First-principles data

[DFT-r2SCAN] Ba2VSe4 (P21/m): E_f = -1.74 eV/atom
[DFT-HSE06] K₂O₄W (No. 12): calculated smallest direct gap = 6.40 eV, calculated band gap including spin-orbit coupling = 6.20 eV
[optB86b-vdW] InAsSe (C2/m): mean atomic volume = 26.1 A^3/atom
[DFT-r2SCAN] Bi₃Li₃O₁₀Si₂(010) (No. 7): γ_surf = 0.57 J/m^2
[DFT-r2SCAN] GdIn (P4/mmm), (110) surface (remark: on (110), C next to Gd, H to Gd and In): r2SCAN dissociative adsorption energy of CH₄ (adjacent fragments) = 0.33 eV
[r2SCAN+rVV10] Bi₂SnTe₄ (No. 166): mean atomic volume = 34.6 A^3/atom
[DD-RSH-CAM with spin-orbit coupling] chalcopyrite As₂SnZn: calculated lowest direct band-to-band transition energy minus band gap in DD-RSH-CAM = 0.00 eV
[DFT-r2SCAN] Ba₂NbO₆Sm (No. 225): mean atomic volume = 15.7 A^3/atom